DFT results

Al2O3 (aluminum(III) oxide), primary knock-on aluminum atom, corundum lattice, primary knock-on atom with 6 bonds to O, 190-atom simulation cell at 0 K, initial velocity along [1 -0.81 -0.19 -0.49], 39° off the direction of a bond partner, impact parameter 0.7 Å for the Al atom 3.1 Å ahead, one run at a recoil energy of 56.3 eV by r2SCAN molecular dynamics (remark: there may be one vacancy fewer) -> final N_vac(Al) 2, final N_vac(O) 0.00
AlSb (aluminium antimonide) (F-43m, cubic), primary knock-on aluminum atom, individual trajectory, 144-atom cell, T = 0 K, struck atom bound to 4 Sb atoms and given 14.3 eV of kinetic energy, directed about 3° from [100] and 53° from the direction of a bonding partner, Sb atom 4.7 Å forward along the recoil axis at a lateral offset of 2.0 Å by r2SCAN molecular dynamics -> final N_vac(Al) 1, final N_vac(Sb) 0.00, residual misplaced atom count (interstitial, shifted or anti-site) 1, like-atom replacement count 1, final PKA displacement 6.1 angstrom